Compound	Space group	Functional	E_form [eV atom⁻¹]
GeSi4C5	I-4	PBEsol	-0.14